{"formula": "orthorhombic Gd2Ru2RhAl9", "sg": "Cmcm, No. 63", "xc": "PBE+U", "largest spin moment on one atom [μB]": 6.940}
{"formula": "GaSBr", "case": "isolated sheet, biaxial in-plane strain ε = +1%", "xc": "PBEsol", "remark": "doubtful", "mean electron mass [m_e]": 0.33}